DFT results

Co3Ni3GeSi2 (space group Pm) by DFT-PBEsol → magnetic moment per atom 0.2 Bohr magnetons per atom
orthorhombic AsIn3P2 (space group C222) by DFT-HSE06 → calculated electronic band gap 0.9 eV
orthorhombic InKOSe (space group Pmm2), uniaxial [100] strain of +1.2% by DFT-PBEsol → electronic density of states near the Fermi level (within about 0.2 eV) 0.135 states/eV per atom, E(ε) − E(0) 0.730 meV/atom, stress along the uniaxial loading direction (positive for tension) 0.918 GPa
tetragonal magnesium zinc fluoride MgZnF4 (space group I41/a) by PET-OMat-S (machine-learned potential) → mean atomic volume 12 Å³/atom
hexagonal mercury zinc sulfide HgZnS2 (space group P63mc), uniaxial [11-20] strain of +1.6% by Stillinger-Weber (force field) (remark: without LO-TO splitting) → highest Γ-point phonon frequency 449 cm-1
orthorhombic Na6PSbTe8 (space group Amm2) by DFT-r2SCAN → formation energy per atom -0.6 eV atom⁻¹
cubic cobalt silicide CoSi (space group Fm-3m) by RPBE → density of states at the Fermi level 0.666 states/eV per atom, mean magnitude of the group velocity on the Fermi surface 4.722 10⁵ m/s
dhcp Au, uniaxial [0001] strain of -1.5% by RPBE → calculated electronic band gap 0.0 eV; vs experiment: unstrained Au (phase not stated): band gap = 0 eV (a metal, no gap)